Crystal & Space group & System & Method & Remark & Result & experimental value \\
\hline
first transition state in the aqueous cleavage of the Si-C bond of SiF3-CH2SiH3 (a cluster model of SiC or SiCO) by acid hydrolysis with H3O⁺ & - & 3 further explicit waters, etchant at 1 mol/L, associative path; at this point: Si-O forms & ωB97M-V/SMD//B3LYP-D4 & the vibrations don't confirm a saddle & Si-C Wiberg bond order (bond to the leaving group) 0.83; intrinsic atomic orbital charge on the central Si 2.01 e; intrinsic atomic orbital charge on the leaving C -1.15 e; Si-O Wiberg bond order (forming bond) 0.06 & - \\
amorphous In-Ga-Zn-O (In:Ga:Zn = 3:1:2) & - & O atom (bonded to 2 In and 1 Zn; to 3 In and 1 Zn without the defect; 2.50 Å from the defect) at an O vacancy holding one H (charge +1; as H on metal; the missing O was bonded to 3 In; nearest metals In at 2.1 Å, In at 2.2 Å, In at 2.6 Å, Zn at 3.3 Å and Zn at 3.5 Å) & r²SCAN & such values missed their lab check; a learned potential made the glass & quadrupole coupling C_Q of ¹⁷O 5.75 MHz; field-gradient asymmetry η 0.25 & - \\
PtSi (111) & Pnma & outer planes as cut: Si/Pt/Pt/Si at depths of 0.0/0.8/1.1/1.9 Å, axes: 5.7 × 3.6 × 6.0 Å & rev-vdW-DF2 & not checked against measurements; the surface reconstructs far from this termination & work function 5.0 eV & PtSi (Pnma): work function = 4.97 eV \\
doubly H-occupied O vacancy in low-density a-InGaZnO₄, ρ = 5.53 g cm⁻³ & - & - & HISS & a learned potential made the glass; not checked against measurements & standard deviation over sites of the lowest single-hop barrier (charge 0, H moves among the metals) 0.53 eV; standard deviation over sites of the lowest single-hop barrier (charge 0, from two H on metals to H2) 0.41 eV; standard deviation over sites of the lowest single-hop barrier (charge 0, from two H on metals to one H on metal and a hydroxyl) 0.71 eV & - \\